Simulation summary

We ran DFT-r2SCAN on rhombohedral Cs5AuAs2 [R-3m, rhombohedral] and found that its calculated direct gap Eg,dir is 1.442 eV. We ran mBEEF on cubic ScCoPdAl(110) surface [F-43m, cubic] (8.7 Å film) (remark: doubtful) and found that its work function Φ is 3.98 eV. When orthorhombic BaSrIr2 [Pmc21, orthorhombic] is calculated with DFT-PBEsol, the volume per atom is 28.3 Å³ per atom. We ran DFT-PBEsol on monoclinic LaY5As5P [Cm, monoclinic] and found that its formation energy per atom is -1.58 eV atom⁻¹.